Computed values

## Sr6TeSe3S2 [C2/m]
r2SCAN+rVV10 results
hole effective mass along the b axis: 0.30 m_e
hole band mass in a direction inclined at 2° to [001]: 0.91 m_e
valence-band hole effective mass at an angle of 2° to the reciprocal axis a*: 2.5 m_e

## C10H11CoNO8 [P21]
r2SCAN+rVV10 results
m_h* (∥ a): 6.2 m_e

## C6H9Br2IN2 [P-1]
r2SCAN+rVV10 results
hole mass m_h at 7° off the b-axis: 3.7 m_e
hole mass 10° off the a-axis: 7.3 m_e
hole effective mass at 9° from the c* axis: 28 m_e

## Na2CuF4 [P21/c]
DFT (r2SCAN) results
hole eff. mass (17° from [101]): 38 m_e

## MgPtO3 [R3c]
DFT (r2SCAN) results
in-plane (ab) hole effective mass: 2.7 m_e
hole effective mass along the c axis: 1.2 m_e

## AgW2O2F9 [P2/c]
r2SCAN+rVV10 results
m_h* (∥ a): 28 m_e
hole effective mass along the b axis: 30 m_e

## KPuGeO5 [C2/c]
DFT (r2SCAN) results
hole band mass in a direction inclined at 3° to [001]: 1.8 m_e
valence-band hole effective mass at an angle of 3° to the reciprocal axis a*: 5.9 m_e
hole effective mass along the b axis: 16 m_e

## Mg3MnTe4 [P-4m2]
r2SCAN+rVV10 results
in-plane (ab) hole effective mass: 2.1 m_e
hole effective mass along the c axis: 1.7 m_e

## SrNiF4 [P21/c]
r2SCAN+U results
hole effective mass along the b axis: 6.3 m_e

## LiScSi2O6 [P21/c]
DFT (r2SCAN) results
hole band mass in a direction inclined at 4° to [001]: 2.9 m_e
hole effective mass along the b axis: 9.1 m_e
valence-band hole effective mass at an angle of 4° to the reciprocal axis a*: 27 m_e

## C14H12BNO8 [P-1]
r2SCAN+rVV10 results
hole mass m_h at 6° off the b-axis: 18 m_e
hole eff. mass (20° from [10−1]): 45 m_e

## NaCrVCl6 [P-31c]
r2SCAN+U results
in-plane (ab) hole effective mass: 33 m_e
hole effective mass along the c axis: 29 m_e

## Na6Hf2O7 [P-1]
DFT (r2SCAN) results
hole eff. mass (5° from [1−1−1]): 3.6 m_e
hole eff. mass (13° from [01−1]): 12 m_e
hole mass 21° off the a-axis: 20 m_e

## yavapaiite-type SrGe(PO4)2 [C2/m]
DFT (r2SCAN) results
hole band mass in a direction inclined at 31° to [001]: 1.4 m_e
hole effective mass along the b axis: 1.4 m_e
valence-band hole effective mass at an angle of 31° to the reciprocal axis a*: 22 m_e

## RaZn2As2 [I4/mmm]
DFT (r2SCAN) results
in-plane (ab) hole effective mass: 0.90 m_e
hole effective mass along the c axis: 0.16 m_e

## CsSi3O6(OH) [P212121]
DFT (r2SCAN) results
hole effective mass along the c axis: 11 m_e
m_h* (∥ a): 35 m_e

## Li2MgNpSe4 [P2/m]
DFT (r2SCAN) results
hole effective mass along the b axis: 0.53 m_e
hole eff. mass (9° from [101]): 4.6 m_e
hole eff. mass (9° from [10−1]): 7.2 m_e

## Be2PtBr8 [C2/m]
r2SCAN+rVV10 results
hole effective mass along the b axis: 0.95 m_e
hole effective mass along the c axis: 2.5 m_e
m_h* (∥ a): 3.7 m_e

## TlBaPb2Cl8 [Pmmm]
r2SCAN+rVV10 results
hole effective mass along the b axis: 1.6 m_e
hole effective mass along the c axis: 10 m_e
m_h* (∥ a): 13 m_e

## LiMoSiO4 [Cmcm]
r2SCAN+U results
hole effective mass along the b axis: 2.6 m_e
m_h* (∥ a): 3.8 m_e
hole effective mass along the c axis: 6.4 m_e

## RbK2AlF6 [P21/c]
DFT (r2SCAN) results
hole effective mass at 2° from the c* axis: 12 m_e
hole effective mass along the b axis: 22 m_e
hole mass 2° off the a-axis: 36 m_e

## AcCuPuO6 [C2]
DFT (r2SCAN) results
m_h* (∥ a): 2.5 m_e
hole effective mass along the b axis: 49 m_e

## NaCuCdS2 [P3m1]
DFT (r2SCAN) results
in-plane (ab) hole effective mass: 0.43 m_e

## barium metaniobate [C2/m]
DFT (r2SCAN) results
hole effective mass at 3° from the c* axis: 0.96 m_e
hole mass 3° off the a-axis: 2.8 m_e
hole effective mass along the b axis: 6.2 m_e